Simulation summary

Q: What does DFT-r2SCAN give for Fe4Co3Ni [Im-3m]?
A: The shear modulus is 89 GPa and the elastic modulus (E) is 231 GPa.

Q: What does Boltzmann equation in PET-MAD, on a structure that the potential relaxed and DFT didn't give for InAgSe2 [I-42d] (temperature: 300)?
A: The ratio of coherences' conductivity κC to total lattice thermal conductivity at 300 K (Boltzmann equation, machine-learned force field) is 18.90 %, the relative weight of the four-phonon channel in the scattering of phonons that carry heat, from MLIP-based Boltzmann transport at 300 K is 43.6 %, the thermal-conductivity-weighted median phonon mean free path at 300 K from the BTE with a machine-learning interatomic potential is 11.1 nm, the MLIP lattice thermal conductivity in the a direction at 300 K from the phonon BTE is 0.66 W/m·K, the lattice thermal conductivity κb at 300 K from BTE calculations with an ML potential is 0.66 W/m·K and the lattice thermal conductivity along [001] at 300 K obtained by solving the BTE with MLIP force constants is 0.68 W/m·K.
In experiments on it, the thermal conductivity is 3 W/(m K) (chalcopyrite, 300 K) and the thermal conductivity is 3 W/(m K) (298 K).

Q: What does r²SCAN+rVV10 give for PbSr2BaTe4 [Pmmm]?
A: The formation enthalpy is -1.6 eV/atom.

Task: estimate the Boltzmann equation in PET-OMat, on a structure that the potential relaxed and DFT didn't result for Mg2VO3 [P-3m1] (temperature: 300).
Answer: directionally averaged lattice contribution to the thermal conductivity at 300 K (MLFF + BTE) 20.80 W/m·K, highest principal lattice thermal conductivity at 300 K from the Peierls–Boltzmann equation with a machine-learned force field 22.29 W/m·K, min. principal κL (300 K, BTE, MLIP) 17.80 W/m·K, κph anisotropy ratio (max/min, 300 K, MLFF + BTE) 1.25, isotropic average of κl at 300 K in the absence of isotopic disorder (MLFF-based Boltzmann transport calculation) 21.86 W/m·K and mode-averaged relative phonon linewidth ⟨Γ/ω⟩ (MLFF + BTE, 300 K) 0.98 %

Task: estimate the Meep, on r²SCAN with the gap of HSE06 result for Cu2Pb4Se3S2 [C2/m].
Answer: WGP extinction ratio at 365 nm 51.5 dB and transmission of the wire grid at 365 nm 54 %

Q: What does r²SCAN+rVV10 give for Ga2MgSiAs4 [Pmn2_1]?
A: The shear modulus is 38 GPa and the elastic modulus (E) is 96 GPa.

Q: What does r²SCAN+U give for Sc2MgO4 [I-42d] (spin-unpolarized)?
A: The V/N is 11 Å3/atom.

Q: What does PBEsol, on the structure from r²SCAN+rVV10 give for LaO(O2) [Cmcm]?
A: The high-frequency dielectric constant is 8.75.

Q: What does r²SCAN+rVV10 give for Sr2K7Te3 [P-3m1]?
A: The B0 is 6 GPa.

Task: estimate the DFT-r2SCAN result for In2Ag4ZrMg5 [P4/mmm].
Answer: shear modulus 33 GPa and elastic modulus (E) 85 GPa

Task: estimate the DFT-r2SCAN result for TlZn10Hg [I4_1/amd].
Answer: magnetic moment 0.0 μB per atom

Q: What does DFT-r2SCAN give for GaBi5F6 [R32]?
A: The V/N is 22 Å3/atom.

Task: estimate the r²SCAN+rVV10 result for MgSb2S4 [R-3m].
Answer: V/N 23 Å3/atom

Task: estimate the DFT-HSE06 result for Sr(ClO3)2 [P21].
Answer: calculated Eg (direct) 6.54 eV

Task: estimate the Meep, on r²SCAN result for Zn2IrOs3Ta2 [Pn-3m].
Answer: WGP extinction ratio at 365 nm 48.4 dB and transmission of the wire grid at 365 nm 58 %

Task: estimate the DFT-r2SCAN result for Al2ScLuO6 [P2_1/m].
Answer: magnetic moment 0.0 μB per atom